DFT results

r2SCAN+U gives MnPtSnO6 [P42nm] (remark: without LO-TO splitting) an ω_max(Γ) of 779 cm^-1.